DFT results

crystal	space group	system	functional	volume [Å^3/atom]
Al₂GaP₂Sb	I4̄m2, no. 119	-3.6% [001] uniaxial strain	vdW-DF-cx	23.4
TlAlK₂Te₄	I4̄2m, no. 121	-	r2SCAN+D3(BJ)-ATM	33.4